compound & space group & system & functional & remark & result \\
\hline
t-hafnium oxide & - & uniaxial [001] strain of +4.5%, laterally clamped & MACE-MPA-0 (machine-learned potential) & - & E$_{strained}$ − E$_{unstrained}$ 15.57 meV per atom; uniaxial stress σ (positive in tension) 8.979 GPa \\
delafossite copper indium oxide & - & under +1.2% shear between [11$\bar{2}$0] and [1$\bar{1}$00] & GGA-PBEsol & - & E$_{strained}$ − E$_{unstrained}$ 0.307 meV per atom; shear stress 0.602 GPa \\
PbCdBr2I2 & C2/m & +3.38% shear strain between [010] and [001] & r2SCAN+D3(BJ) & - & E$_{strained}$ − E$_{unstrained}$ 1.529 meV per atom; shear stress 0.401 GPa \\
trigonal ZrTiSnS$_6$ & No. 156 & [11$\bar{2}$0] axis strained uniaxially by +1% & rVV10 & doubtful: the cells may differ in a second way, such as a distortion that only some of them made, so their differences needn't come from the stated change & E$_{strained}$ − E$_{unstrained}$ 0.553 meV per atom \\
monoclinic In$_2$PbGeTe$_2$ & No. 8 & +3% biaxial strain in (001), no Poisson relaxation & r2SCAN+rVV10 & - & E$_{strained}$ − E$_{unstrained}$ 15.15 meV per atom; ⟨σ$_∥$⟩ (tension positive) 2.136 GPa \\
rhombohedral MoGeO$_2$ & No. 166 & uniaxial [11$\bar{2}$0] strain of -3%, laterally clamped & SevenNet-0 (machine-learned potential) & - & E$_{strained}$ − E$_{unstrained}$ 2.728 meV per atom; uniaxial stress σ (positive in tension) -2.392 GPa \\
Sb4AlNAs4 & I-4 & +1% uniaxial strain along [110], other dimensions held & HSE06 & - & E$_{strained}$ − E$_{unstrained}$ 0.473 meV per atom; uniaxial stress σ (positive in tension) 0.620 GPa \\
cubic Mn$_2$CoGe & No. 216 & [001] axis strained uniaxially by -0.75% & CHGNet 0.3.0 (machine-learned potential) & - & E$_{strained}$ − E$_{unstrained}$ 0.023 meV per atom; uniaxial stress σ (positive in tension) -0.135 GPa \\
vulcanite copper monotelluride & - & biaxially strained by +3% in the (001) plane & r2SCAN+rVV10 & doubtful & E$_{strained}$ − E$_{unstrained}$ 9.858 meV per atom \\
monoclinic Ba$_2$Sn$_3$O$_8$ & No. 12 & biaxially strained by +0.75% in the (001) plane & r2SCAN+D3(BJ)-ATM & - & E$_{strained}$ − E$_{unstrained}$ 0.743 meV per atom; ⟨σ$_∥$⟩ (tension positive) 0.977 GPa \\
monoclinic Se$_2$S & No. 5 & biaxially strained by -1.2% in the (010) plane & rev-vdW-DF2 & - & E$_{strained}$ − E$_{unstrained}$ 1.480 meV per atom; ⟨σ$_∥$⟩ (tension positive) -0.779 GPa \\
tetragonal Cd$_5$S$_3$Se$_2$ & No. 119 & [001] axis strained uniaxially by +2% & LDA & - & E$_{strained}$ − E$_{unstrained}$ 0.800 meV per atom; uniaxial stress σ (positive in tension) 0.537 GPa \\
monoclinic CdN$_6$ & No. 5 & [100] axis strained uniaxially by +1.2% & SevenNet-l3i5+D3(BJ) (machine-learned potential) & - & E$_{strained}$ − E$_{unstrained}$ 0.195 meV per atom; uniaxial stress σ (positive in tension) 0.376 GPa \\
monoclinic PoTeSe$_4$ & No. 10 & under +5.4% shear between [100] and [010] & LDA & - & E$_{strained}$ − E$_{unstrained}$ 6.668 meV per atom; shear stress 1.462 GPa \\
Al2AsSb & R3m & -1% uniaxial strain along [11-20] & PET-MAD-S 1.6 (machine-learned potential) & - & E$_{strained}$ − E$_{unstrained}$ 0.642 meV per atom; uniaxial stress σ (positive in tension) -0.813 GPa \\
rhombohedral Cd$_4$MgS$_4$Se & No. 160 & biaxially strained by +0.8% in the (11$\bar{2}$0) plane & r²SCAN & - & E$_{strained}$ − E$_{unstrained}$ 0.907 meV per atom; ⟨σ$_∥$⟩ (tension positive) 0.711 GPa \\